amorphous In-Ga-Zn-O (In:Ga:Zn = 3:2:1), Ga atom (bonded to 5 O at 1.86 to 2.21 Å), non-defective cell, melt-quench realization 3 by LAK on r2SCAN geometries (remark: such values missed their lab check; a learned potential made the glass) => quadrupole coupling C_Q of ⁷¹Ga 18.4 MHz
a-InGaO (In:Ga = 1:2), Ga atom (bonded to 6 O at 1.88 to 2.20 Å), non-defective cell, melt-quench realization 7 by LAK on r2SCAN geometries (remark: such values missed their lab check; a learned potential made the glass) => quadrupole coupling C_Q of ⁷¹Ga 14.9 MHz
a-GaZnO (Ga:Zn = 5:1), Ga atom (bonded to 4 O; 3.24 Å from the defect) at interstitial H (charge -1; as a hydroxyl; nearest metals Ga at 2.3 Å, Ga at 2.6 Å, Ga at 2.7 Å, Zn at 3.0 Å and Ga at 3.2 Å) by r²SCAN (remark: such values missed their lab check; a learned potential made the glass; metals trap two of the electrons; includes a lasting rearrangement of the glass) => quadrupole coupling C_Q of ⁷¹Ga 20.2 MHz, field-gradient asymmetry η 0.29
amorphous In-Ga-Zn oxide (In:Ga:Zn = 1:4:1), Ga atom (neighbours O at 1.89, 1.93, 1.98, 1.99 and 2.00 Å; nearest metal Ga at 2.86 Å; 2.42 Å from the defect) at interstitial H (charge +1; as a hydroxyl; nearest metals Ga at 2.4 Å, In at 2.8 Å, Ga at 2.8 Å, Ga at 3.0 Å and In at 3.1 Å) by LAK on r2SCAN geometries (remark: such values missed their lab check; a learned potential made the glass) => quadrupole coupling C_Q of ⁷¹Ga 12.6 MHz, field-gradient asymmetry η 0.63
a-InGaO (In:Ga = 2:1), Ga atom (bonded to 4 O; 3.75 Å from the defect) at an O vacancy holding one H (charge +1; as H on metal; the missing O was bonded to 1 In and 2 Ga; nearest metals In at 1.6 Å, Ga at 1.9 Å, Ga at 3.2 Å, In at 3.2 Å and Ga at 3.3 Å) by r²SCAN (remark: such values missed their lab check; a learned potential made the glass; includes a lasting rearrangement of the glass; the sign means little, as η is near 1) => quadrupole coupling C_Q of ⁷¹Ga 21.4 MHz, field-gradient asymmetry η 0.91
a-GaZnO (Ga:Zn = 1:1), Ga atom (bonded to 4 O at 1.81 to 1.93 Å), non-defective cell, melt-quench realization 8 by LAK on r2SCAN geometries (remark: such values missed their lab check; a learned potential made the glass; the sign means little, as η is near 1) => quadrupole coupling C_Q of ⁷¹Ga 12.5 MHz
amorphous In-Ga-Zn-O (In:Ga:Zn = 1:1:2), Ga atom (bonded to 4 O; 3.89 Å from the defect) at an O vacancy (charge 0; the missing O was bonded to 1 In and 2 Zn; nearest metals Zn at 1.6 Å, Zn at 1.6 Å, In at 2.1 Å, Zn at 2.8 Å and In at 3.0 Å) by LAK on r2SCAN geometries (remark: such values missed their lab check; a learned potential made the glass) => quadrupole coupling C_Q of ⁷¹Ga -7.8 MHz
amorphous In-Ga-Zn-O (In:Ga:Zn = 1:2:1), Ga atom (bonded to 4 O; to 5 O without the defect; 2.49 Å from the defect) at an O vacancy (charge 0; the missing O was bonded to 2 In, 1 Ga and 1 Zn; nearest metals Zn at 1.7 Å, In at 2.1 Å, In at 2.1 Å, Ga at 2.5 Å and In at 3.3 Å) by LAK on r2SCAN geometries (remark: such values missed their lab check; a learned potential made the glass) => quadrupole coupling C_Q of ⁷¹Ga 11.9 MHz
amorphous-phase Ga2O3, Ga atom (bonded to 4 O; 2.91 Å from the defect) at interstitial H (charge -1; as a hydroxyl; nearest metals Ga at 2.5 Å, Ga at 2.5 Å, Ga at 2.8 Å, Ga at 2.9 Å and Ga at 3.1 Å) by LAK on r2SCAN geometries (remark: such values missed their lab check; a learned potential made the glass; metals trap two of the electrons) => quadrupole coupling C_Q of ⁷¹Ga -16.6 MHz
amorphous In-Ga-Zn oxide (In:Ga:Zn = 2:3:1), Ga atom (bonded to 4 O at 1.84 to 1.87 Å) (the higher in coupling of 2 such), defect-free, quenched sample 5 by LAK on r2SCAN geometries (remark: such values missed their lab check; a learned potential made the glass) => quadrupole coupling C_Q of ⁷¹Ga -4.6 MHz
amorphous In-Ga-Zn-O (In:Ga:Zn = 5:1:3), Ga atom (bonded to 5 O; to 4 O without the defect; 3.36 Å from the defect) at an O vacancy with one H 2.5 Å away (charge -1; as H on metal; the missing O was bonded to 2 In, 1 Ga and 1 Zn; the metals nearest to the vacant site are In at 1.8 Å, In at 1.9 Å, In at 2.7 Å, In at 3.3 Å and Ga at 3.6 Å) by HSE06 on r2SCAN geometries (remark: such values missed their lab check; a learned potential made the glass; it may ionize in a larger cell; metals trap two of the electrons, and in HSE06 such forms are almost never as stable as charge +1) => quadrupole coupling C_Q of ⁷¹Ga 11.6 MHz
a-InGaO (In:Ga = 3:1), Ga atom (neighbours O at 1.89, 1.89, 1.91 and 1.99 Å; H at 1.86 Å; nearest metal In at 3.10 Å; 1.86 Å from the defect) at an O vacancy holding two H (charge +2; as one H on metal and a hydroxyl; the missing O was bonded to 3 In and 1 Ga; nearest metals Ga at 2.0 Å, In at 2.1 Å, In at 2.2 Å, In at 2.4 Å and In at 3.6 Å) by HSE06 on r2SCAN geometries (remark: such values missed their lab check; a learned potential made the glass) => quadrupole coupling C_Q of ⁷¹Ga 19.6 MHz, field-gradient asymmetry η 0.40
amorphous Ga-Zn oxide (Ga:Zn = 2:1), Ga atom (bonded to 5 O; 3.15 Å from the defect) at an O vacancy holding two H (charge +2; as one H on metal and a hydroxyl; the missing O was bonded to 2 Ga and 2 Zn; nearest metals Ga at 1.7 Å, Ga at 2.3 Å, Zn at 2.4 Å, Zn at 2.5 Å and Ga at 3.5 Å) by r²SCAN (remark: such values missed their lab check; a learned potential made the glass) => quadrupole coupling C_Q of ⁷¹Ga 15.7 MHz, field-gradient asymmetry η 0.37
amorphous In-Ga-Zn-O (In:Ga:Zn = 10:1:1), Ga atom (bonded to 4 O; 1.97 Å from the defect) at an O vacancy (charge +2; the missing O was bonded to 3 In and 1 Ga; nearest metals Ga at 2.0 Å, In at 2.3 Å, In at 2.4 Å, In at 2.9 Å and In at 3.5 Å) by HSE06 on r2SCAN geometries (remark: such values missed their lab check; a learned potential made the glass; includes a lasting rearrangement of the glass; the sign means little, as η is near 1) => quadrupole coupling C_Q of ⁷¹Ga -15.2 MHz
amorphous In-Ga-Zn-O (In:Ga:Zn = 2:1:3), Ga atom (bonded to 4 O at 1.81 to 1.86 Å), non-defective cell, melt-quench realization 7 by r2SCAN with semicore states (remark: such values missed their lab check; a learned potential made the glass) => quadrupole coupling C_Q of ⁷¹Ga 10.2 MHz
a-InGaO (In:Ga = 1:5), Ga atom (bonded to 4 O; 3.40 Å from the defect) at interstitial H (charge +1; as a hydroxyl; nearest metals Ga at 2.4 Å, Ga at 2.5 Å, In at 2.5 Å, Ga at 2.7 Å and Ga at 3.3 Å) by HSE06 on r2SCAN geometries (remark: such values missed their lab check; a learned potential made the glass) => quadrupole coupling C_Q of ⁷¹Ga 18.5 MHz
a-InGaO (In:Ga = 1:1), Ga atom (bonded to 4 O; 3.75 Å from the defect) at an O vacancy (charge +2; the missing O was bonded to 2 In and 1 Ga; nearest metals In at 2.3 Å, In at 2.4 Å, Ga at 3.3 Å, In at 3.4 Å and In at 3.6 Å) by HSE06 on r2SCAN geometries (remark: such values missed their lab check; a learned potential made the glass) => quadrupole coupling C_Q of ⁷¹Ga -14.8 MHz
amorphous In-Ga-Zn-O (In:Ga:Zn = 1:1:4), Ga atom (bonded to 4 O; 3.47 Å from the defect) at interstitial H (charge +1; as a hydroxyl; nearest metals Zn at 2.4 Å, Ga at 2.4 Å, Zn at 2.6 Å, In at 2.7 Å and Ga at 2.8 Å) by LAK on r2SCAN geometries (remark: such values missed their lab check; a learned potential made the glass; includes a lasting rearrangement of the glass) => quadrupole coupling C_Q of ⁷¹Ga 16.4 MHz
amorphous In-Ga-Zn oxide (In:Ga:Zn = 1:3:2), Ga atom (bonded to 5 O; 3.18 Å from the defect) at an O vacancy with one H 3.8 Å away (charge -1; as H on metal; the missing O was bonded to 3 Ga; the metals nearest to the vacant site are Ga at 1.4 Å, In at 2.1 Å, Zn at 2.4 Å, Ga at 3.3 Å and Ga at 3.4 Å) by HSE06 on r2SCAN geometries (remark: such values missed their lab check; a learned potential made the glass; metals trap two of the electrons, and in HSE06 such forms are almost never as stable as charge +1) => quadrupole coupling C_Q of ⁷¹Ga 21.0 MHz